formula & system & method & theoretical direct gap Eg,dir [eV] \\
\hline
antifluorite potassium hexachloroplatinate(IV) & (111) surface plane, film 5.8 angstroms in thickness & HSE06@PBE & 3.546 \\